- ordered Hf$_{0.5}$Zr$_{0.5}$O$_{2}$ (space group Pc), $\mathrm{Cr_{Hf}}$, net spin 2 μB at charge 0 and 3 μB at charge -1: HSE06 hybrid DFT (remark: such barriers missed their lab check, and real ones can be far lower) classical capture barrier from the configuration-coordinate curves (electron capture at charge 0) 1.22 eV, Marcus capture barrier (electron capture at charge 0) 1.45 eV
- rutile titania (space group P4$_{2}$/mnm), $\mathrm{Cr_{Ti}}$, net spin 1 μB at charge +1 and 2 μB at charge 0: HISS (remark: depends on the cell's size; the host also self-traps holes; such barriers missed their lab check, and real ones can be far lower) classical capture barrier from the configuration-coordinate curves (hole capture at charge 0) 0.03 eV, Marcus capture barrier (hole capture at charge 0) 0.03 eV
- theta-aluminum oxide, $\mathrm{V_{Al}}$, on the Al site with 4 O neighbours at a mean 1.77 Å, net spin 1 μB at charge -2 and 0 μB at charge -3: HISS (remark: an unsure charge correction; such barriers missed their lab check, and real ones can be far lower) classical capture barrier from the configuration-coordinate curves (electron capture at charge -2) 1.70 eV, Marcus capture barrier (electron capture at charge -2) 1.55 eV, Marcus capture barrier (hole capture at charge -3) 0.35 eV
- 4H-silicon carbide (space group P6$_{3}$mc), $\mathrm{Ge_{Si}}$-$\mathrm{Mg_{Si}}$ pair, on the hexagonal site of Si and the quasi-cubic site of Si, net spin 1 μB at charge -1 and 0 μB at charge -2: DD-r²SCAN (remark: the pair isn't bound at some charges; such barriers missed their lab check, and real ones can be far lower) classical capture barrier from the configuration-coordinate curves (electron capture at charge -1) 1.53 eV, Marcus capture barrier (electron capture at charge -1) 1.96 eV, Marcus capture barrier (hole capture at charge -2) 0.62 eV
- diamond cubic silicon, $\mathrm{B_{Si}}$-$\mathrm{Fe_{i}}$ pair, net spin 4 μB at charge +1 and 3 μB at charge 0: HISS (remark: from an extrapolated curve; such barriers missed their lab check, and real ones can be far lower) classical capture barrier from the configuration-coordinate curves (hole capture at charge 0) 0.03 eV
- β-gallium(III) oxide, $\mathrm{Ca_{Ga}}$-$\mathrm{V_{Ga}}$ pair, on the Ga site with 4 O neighbours at a mean 1.84 Å and the Ga site with 4 O neighbours at a mean 1.84 Å, net spin 4 μB at charge +2 and 3 μB at charge +1, in a metastable form at charge +1: HSE06 hybrid DFT (remark: it has rearranged away from the named sites; one charge is never the lowest (negative U); the same atoms are lower as another defect; the spin is unsure; the carrier changes its orbital on the way; the host also self-traps holes; from an extrapolated curve; such barriers missed their lab check, and real ones can be far lower) classical capture barrier from the configuration-coordinate curves (hole capture at charge +1) 0.05 eV, Marcus capture barrier (hole capture at charge +1) 0.05 eV
- m-hafnia, $\mathrm{La_{Hf}}$-$\mathrm{Zr_{Hf}}$ pair, net spin 1 μB at charge 0 and 0 μB at charge -1: DD-r²SCAN (remark: such barriers missed their lab check, and real ones can be far lower) classical capture barrier from the configuration-coordinate curves (electron capture at charge 0) 1.68 eV
- wurtzite gallium(III) nitride (space group P6$_{3}$mc), $\mathrm{As_{N}}$-$\mathrm{F_{N}}$ pair, net spin 0 μB at charge +2 and 1 μB at charge +1, in a metastable form at charge +2: HSE06 hybrid DFT (remark: one charge is never the lowest (negative U); such barriers missed their lab check, and real ones can be far lower) classical capture barrier from the configuration-coordinate curves (hole capture at charge +1) 0.32 eV
- bixbyite indium(III) oxide, $\mathrm{Ti_{In}}$-$\mathrm{V_{In}}$ pair, on the In site with 6 O neighbours at a mean 2.18 Å and the In site with 6 O neighbours at a mean 2.19 Å, net spin 1 μB at charge +1 and 0 μB at charge 0: DD-r²SCAN (remark: one charge is never the lowest (negative U); such barriers missed their lab check, and real ones can be far lower) classical capture barrier from the configuration-coordinate curves (electron capture at charge +1) 0.02 eV, Marcus capture barrier (electron capture at charge +1) 0.02 eV
- baddeleyite (zirconium dioxide), $\mathrm{Pt_{Zr}}$, net spin 0 μB at charge -2 and 1 μB at charge -3: r2SCAN meta-GGA (remark: one charge is never the lowest (negative U); one charge would lose its carrier to a band; from an extrapolated curve; such barriers missed their lab check, and real ones can be far lower) classical capture barrier from the configuration-coordinate curves (electron capture at charge -2) 0.35 eV, Marcus capture barrier (electron capture at charge -2) 0.36 eV